Relaxed structures from a DFT study of these cases:
- Mg in place of one Ta atom 0.6 Å below the N-terminated ε-TaN(10-11) surface
- Mg in place of one Ta atom 0.9 Å below the N-terminated ε-TaN(10-11) surface
- Mg in place of one Ta atom 3.3 Å below the N-terminated ε-TaN(10-11) surface
- Mg in place of one Ta atom 3.7 Å below the N-terminated ε-TaN(10-11) surface

They can include metastable forms, forms that only their symmetry keeps from distorting, and reference structures, such as a clean host or a free molecule. Many lattices were held, and may come from another functional. Learned potentials proposed many of the starting structures, and made any amorphous part.

A slab (1 Mg, 45 N and 44 Ta atoms), relaxed in rev-vdW-DF2 with the first 33 atoms held:
90
Lattice="9.488 0 0 -3.4012 8.8574 0 0 0 25.2" pbc="T T F"
N 0.359 2.33 5.5
N 5.551 5.282 5.5
N 1.255 8.235 5.5
Ta 6.535 0.306 6.053
Ta 2.239 3.258 6.053
Ta -2.057 6.211 6.053
Ta 0.359 0.523 6.462
N 7.238 2.316 6.462
Ta 5.551 3.475 6.462
N 2.942 5.268 6.462
Ta 1.254 6.428 6.462
N -1.355 8.221 6.462
Ta 3.671 0.74 6.87
Ta -0.625 3.692 6.87
Ta 4.566 6.645 6.87
N 3.864 2.828 7.423
N -0.433 5.78 7.423
N 4.759 8.732 7.423
N 5.551 0.68 7.949
N 1.254 3.633 7.949
N 6.446 6.585 7.949
Ta 7.431 1.608 8.502
Ta 3.134 4.561 8.502
Ta -1.162 7.513 8.502
N 2.942 0.666 8.91
Ta 1.254 1.825 8.91
N -1.355 3.619 8.91
Ta 6.446 4.778 8.91
N 3.837 6.571 8.91
Ta 2.15 7.73 8.91
Ta 4.566 2.043 9.318
Ta 0.27 4.995 9.318
Ta 5.462 7.948 9.318
N -0.431 1.181 9.874
N 4.765 4.13 9.881
N 0.466 7.083 9.874
N 6.445 1.983 10.408
N 2.151 4.931 10.401
N -2.146 7.883 10.403
Ta -0.264 8.819 10.949
Ta 8.326 2.917 10.956
Ta 4.034 5.867 10.952
Ta 6.448 0.175 11.353
N 3.839 1.971 11.368
Ta 2.154 3.127 11.358
N -0.46 4.926 11.37
Ta -2.148 6.078 11.36
N 4.733 7.88 11.36
Ta 0.273 0.398 11.767
Ta 5.465 3.352 11.794
Ta 1.17 6.299 11.769
N 0.467 2.492 12.321
N 5.66 5.437 12.331
N 1.365 8.39 12.315
N 2.158 0.323 12.841
N 3.047 6.239 12.84
N 7.348 3.289 12.86
Ta 4.034 1.259 13.42
Ta -0.269 4.219 13.437
Ta 4.937 7.176 13.412
N 9.045 0.313 13.803
Ta 7.363 1.475 13.806
N 4.738 3.273 13.831
Ta 3.045 4.429 13.8
N 0.434 6.218 13.789
Ta -1.254 7.379 13.815
Ta 1.176 1.686 14.212
Ta 2.063 7.6 14.22
Ta 6.366 4.673 14.263
N 6.524 6.749 14.748
N 5.662 0.833 14.758
N 1.363 3.777 14.754
N 3.043 1.569 15.295
N 3.964 7.511 15.314
N -1.227 4.548 15.386
Ta 0.747 5.585 15.838
Ta 4.926 2.631 15.907
Ta 5.919 8.536 15.89
Ta 8.179 2.668 16.193
Ta 3.848 5.645 16.205
Ta -0.435 8.567 16.232
N 0.451 1.669 16.251
N 5.523 4.624 16.255
N 1.368 7.55 16.293
Ta 6.375 0.126 16.557
Ta 2.089 3.053 16.555
Mg 7.196 5.96 16.656
N 6.522 2.037 17.109
N 2.22 4.943 17.138
N -2.06 7.957 17.123

A slab (1 Mg, 45 N and 44 Ta atoms), relaxed in rev-vdW-DF2 with the first 33 atoms held:
90
Lattice="9.488 0 0 -3.4012 8.8574 0 0 0 25.2" pbc="T T F"
N 0.359 2.33 5.5
N 5.551 5.282 5.5
N 1.255 8.235 5.5
Ta 6.535 0.306 6.053
Ta 2.239 3.258 6.053
Ta -2.057 6.211 6.053
Ta 0.359 0.523 6.462
N 7.238 2.316 6.462
Ta 5.551 3.475 6.462
N 2.942 5.268 6.462
Ta 1.254 6.428 6.462
N -1.355 8.221 6.462
Ta 3.671 0.74 6.87
Ta -0.625 3.692 6.87
Ta 4.566 6.645 6.87
N 3.864 2.828 7.423
N -0.433 5.78 7.423
N 4.759 8.732 7.423
N 5.551 0.68 7.949
N 1.254 3.633 7.949
N 6.446 6.585 7.949
Ta 7.431 1.608 8.502
Ta 3.134 4.561 8.502
Ta -1.162 7.513 8.502
N 2.942 0.666 8.91
Ta 1.254 1.825 8.91
N -1.355 3.619 8.91
Ta 6.446 4.778 8.91
N 3.837 6.571 8.91
Ta 2.15 7.73 8.91
Ta 4.566 2.043 9.318
Ta 0.27 4.995 9.318
Ta 5.462 7.948 9.318
N -0.429 1.179 9.876
N 4.764 4.131 9.878
N 0.467 7.084 9.879
N 6.444 1.98 10.406
N 2.151 4.932 10.404
N -2.145 7.888 10.403
Ta 8.329 2.915 10.951
Ta 4.036 5.869 10.951
Ta -0.264 8.826 10.952
Ta 6.443 0.171 11.352
N 3.837 1.972 11.374
Ta 2.155 3.127 11.357
N -0.453 4.922 11.369
Ta -2.134 6.087 11.371
N 4.733 7.881 11.366
Ta 0.276 0.401 11.773
Ta 5.463 3.35 11.779
Ta 1.17 6.299 11.777
N 0.473 2.487 12.323
N 5.661 5.438 12.323
N 1.361 8.39 12.312
N 7.349 3.284 12.848
N 3.056 6.24 12.844
N 2.157 0.326 12.864
Ta 4.027 1.254 13.439
Ta -0.258 4.212 13.422
Ta 4.939 7.172 13.417
N 9.03 0.322 13.794
Ta 7.349 1.475 13.807
N 4.737 3.272 13.816
Ta 3.052 4.436 13.806
N 0.44 6.221 13.812
Ta -1.258 7.359 13.762
Ta 1.165 1.696 14.238
Ta 6.361 4.648 14.231
Ta 2.067 7.594 14.226
N 5.65 0.824 14.749
N 1.353 3.796 14.758
N 6.556 6.744 14.756
N -1.246 4.518 15.305
N 3.973 7.506 15.296
N 3.067 1.614 15.368
Ta 4.937 2.682 15.881
Ta 0.624 5.639 15.889
Ta 5.877 8.579 15.912
Ta 8.117 2.67 16.218
Ta 3.815 5.645 16.221
N 0.41 1.71 16.291
N 5.601 4.672 16.272
N 1.445 7.567 16.367
Mg -0.426 8.55 16.393
Ta 6.367 0.09 16.524
Ta 2.078 3.086 16.532
Ta -2.223 6.084 16.566
N 6.44 1.998 17.135
N 2.169 4.973 17.135
N -2.27 7.885 17.239

A slab (1 Mg, 45 N and 44 Ta atoms), relaxed in rev-vdW-DF2 with the first 33 atoms held:
90
Lattice="9.488 0 0 -3.4012 8.8574 0 0 0 25.2" pbc="T T F"
N 0.359 2.33 5.5
N 5.551 5.282 5.5
N 1.255 8.235 5.5
Ta 6.535 0.306 6.053
Ta 2.239 3.258 6.053
Ta -2.057 6.211 6.053
Ta 0.359 0.523 6.462
N 7.238 2.316 6.462
Ta 5.551 3.475 6.462
N 2.942 5.268 6.462
Ta 1.254 6.428 6.462
N -1.355 8.221 6.462
Ta 3.671 0.74 6.87
Ta -0.625 3.692 6.87
Ta 4.566 6.645 6.87
N 3.864 2.828 7.423
N -0.433 5.78 7.423
N 4.759 8.732 7.423
N 5.551 0.68 7.949
N 1.254 3.633 7.949
N 6.446 6.585 7.949
Ta 7.431 1.608 8.502
Ta 3.134 4.561 8.502
Ta -1.162 7.513 8.502
N 2.942 0.666 8.91
Ta 1.254 1.825 8.91
N -1.355 3.619 8.91
Ta 6.446 4.778 8.91
N 3.837 6.571 8.91
Ta 2.15 7.73 8.91
Ta 4.566 2.043 9.318
Ta 0.27 4.995 9.318
Ta 5.462 7.948 9.318
N -0.429 1.179 9.875
N 4.761 4.13 9.876
N 0.468 7.081 9.869
N 6.445 1.976 10.405
N 2.149 4.928 10.404
N -2.147 7.88 10.41
Ta 8.33 2.916 10.951
Ta 4.03 5.868 10.953
Ta -0.271 8.822 10.956
Ta -2.162 6.055 11.312
Ta 6.44 0.17 11.362
N 3.843 1.974 11.361
Ta 2.154 3.123 11.36
N -0.462 4.93 11.37
N 4.729 7.878 11.361
Ta 0.281 0.4 11.774
Ta 5.464 3.35 11.776
Ta 1.168 6.297 11.783
N 0.464 2.496 12.316
N 5.664 5.442 12.319
N 1.35 8.388 12.328
N 2.157 0.355 12.846
N 7.345 3.279 12.842
N 3.059 6.246 12.848
Ta 4.028 1.267 13.412
Ta -0.256 4.227 13.419
Ta 4.942 7.17 13.418
N 9.053 0.315 13.813
Ta 7.367 1.475 13.799
N 4.734 3.268 13.813
Ta 3.057 4.436 13.803
N 0.454 6.21 13.818
Mg -1.211 7.415 13.824
Ta 1.178 1.699 14.208
Ta 6.355 4.641 14.223
Ta 2.066 7.608 14.224
N 5.672 0.85 14.758
N 1.369 3.784 14.759
N 6.551 6.726 14.778
N 3.045 1.582 15.309
N -1.249 4.583 15.297
N 3.943 7.516 15.294
Ta 4.959 2.641 15.89
Ta 0.686 5.616 15.862
Ta 5.86 8.581 15.896
Ta 8.188 2.729 16.215
Ta 3.893 5.662 16.223
N 0.439 1.696 16.285
N 5.621 4.613 16.289
N 1.336 7.614 16.281
Ta -0.365 8.68 16.364
Ta 6.398 0.146 16.548
Ta -2.25 6.051 16.516
Ta 2.091 3.074 16.556
N 6.547 2.044 17.112
N 2.236 4.986 17.095
N -2.064 7.947 17.103

A slab (1 Mg, 45 N and 44 Ta atoms), relaxed in rev-vdW-DF2 with the first 33 atoms held:
90
Lattice="9.488 0 0 -3.4012 8.8574 0 0 0 25.2" pbc="T T F"
N 0.359 2.33 5.5
N 5.551 5.282 5.5
N 1.255 8.235 5.5
Ta 6.535 0.306 6.053
Ta 2.239 3.258 6.053
Ta -2.057 6.211 6.053
Ta 0.359 0.523 6.462
N 7.238 2.316 6.462
Ta 5.551 3.475 6.462
N 2.942 5.268 6.462
Ta 1.254 6.428 6.462
N -1.355 8.221 6.462
Ta 3.671 0.74 6.87
Ta -0.625 3.692 6.87
Ta 4.566 6.645 6.87
N 3.864 2.828 7.423
N -0.433 5.78 7.423
N 4.759 8.732 7.423
N 5.551 0.68 7.949
N 1.254 3.633 7.949
N 6.446 6.585 7.949
Ta 7.431 1.608 8.502
Ta 3.134 4.561 8.502
Ta -1.162 7.513 8.502
N 2.942 0.666 8.91
Ta 1.254 1.825 8.91
N -1.355 3.619 8.91
Ta 6.446 4.778 8.91
N 3.837 6.571 8.91
Ta 2.15 7.73 8.91
Ta 4.566 2.043 9.318
Ta 0.27 4.995 9.318
Ta 5.462 7.948 9.318
N -0.431 1.179 9.873
N 4.763 4.131 9.873
N 0.466 7.082 9.874
N 6.447 1.978 10.406
N 2.151 4.922 10.398
N -2.15 7.883 10.4
Ta 8.329 2.913 10.949
Ta 4.032 5.861 10.95
Ta -0.259 8.828 10.976
N 3.85 1.969 11.333
Ta 6.434 0.172 11.366
Ta 2.165 3.116 11.359
N -0.462 4.922 11.363
Ta -2.147 6.078 11.351
N 4.722 7.874 11.359
Ta 0.268 0.394 11.778
Ta 5.45 3.334 11.785
Ta 1.173 6.298 11.774
N 0.471 2.486 12.321
N 5.659 5.442 12.317
N 1.356 8.363 12.318
N 2.126 0.339 12.827
N 7.344 3.283 12.84
N 3.053 6.234 12.848
Mg 4.025 1.272 13.42
Ta -0.261 4.216 13.412
Ta 4.924 7.176 13.41
N 9.032 0.32 13.817
Ta 7.352 1.475 13.806
N 4.764 3.274 13.814
Ta 3.076 4.42 13.799
N 0.437 6.223 13.809
Ta -1.245 7.398 13.799
Ta 1.181 1.682 14.223
Ta 6.358 4.651 14.213
Ta 2.059 7.617 14.207
N 6.552 6.748 14.745
N 5.666 0.821 14.768
N 1.368 3.784 14.75
N -1.246 4.55 15.301
N 3.939 7.499 15.3
N 3.035 1.626 15.364
Ta 4.958 2.649 15.855
Ta 0.652 5.608 15.882
Ta 5.852 8.553 15.887
Ta 8.164 2.697 16.222
Ta 3.883 5.648 16.221
Ta -0.429 8.611 16.204
N 0.419 1.69 16.288
N 5.635 4.636 16.279
N 1.327 7.601 16.261
Ta 6.376 0.129 16.545
Ta 2.059 3.091 16.547
Ta -2.216 6.05 16.542
N 6.506 2.027 17.114
N 2.222 5.001 17.109
N -2.073 7.936 17.124
